According to r²SCAN+rVV10, atomic N adsorbed on amorphous SiO2 with 2.1 OSiMe3 and 2.1 OH per nm² (surface coverage 0.69 /nm²) (remark: distant slab atoms move, so it may depend on the cell's size; one small patch, and a learned potential made the glass; the surface is metastable, as it has a lower form; at best metastable, as a reacted form is lower in r2SCAN+rVV10; a bond of the surface opens) has a surface distortion energy of 3.86 eV, an interaction energy of the deformed adsorbate and surface of -5.02 eV, a ΔEc,nl on adsorption (nonlocal dispersion term) of -0.13 eV, a change in zero-point energy upon adsorption of 0.11 eV and a highest adsorbate harmonic frequency of 1146 cm^-1.